Simulation summary

Task: estimate the PBEsol+D3(BJ) result for cinnabar (HgS) (P3221).
Answer: electron effective mass 0.33 m_e
In the lab, HgS (β, F-43m) shows an electron mass of 0.028 m_e.